DFT results

monoclinic WO3 (tungsten(VI) oxide) (space group No. 14), (110) facet by r²SCAN+U+rVV10 → specific surface energy 0.78 J m⁻²
monoclinic Tm3AlO6(112) surface (space group No. 14) by r2SCAN → specific surface energy 1.31 J m⁻²
rhombohedral LiCuZnTe2(11-20) surface (space group No. 160) by r2SCAN → specific surface energy 0.30 J m⁻²
skutterudite iridium triantimonide(310) surface by r²SCAN+rVV10 (remark: may be polar) → specific surface energy 1.33 J m⁻²
orthorhombic AcSBr(100) surface (space group No. 62) by r²SCAN+rVV10 → specific surface energy 0.59 J m⁻²
La3C12As2 (space group P-3m1), (0001) surface by r²SCAN+D4 → specific surface energy 0.19 J m⁻²
cubic Zr6In2C(301) surface (space group No. 225) by r2SCAN → specific surface energy 1.76 J m⁻²
Ir4Cu2Ga9 (space group P31m), (21-30) surface by r2SCAN → specific surface energy 1.27 J m⁻²
tetragonal LaNiIrAs2(111) surface (space group No. 129), ISPIN = 1 by r2SCAN → specific surface energy 1.02 J m⁻²
Sr2MgCdAs2Te (space group R3m), (01-15) surface by r²SCAN+rVV10 → specific surface energy 0.54 J m⁻²
orthorhombic Ta10Ni2Rh3(011) surface (space group No. 58), ISPIN = 1 by r2SCAN → specific surface energy 2.80 J m⁻²
monoclinic RuOsP4(110) surface (space group No. 10) by r²SCAN+rVV10 → specific surface energy 1.99 J m⁻²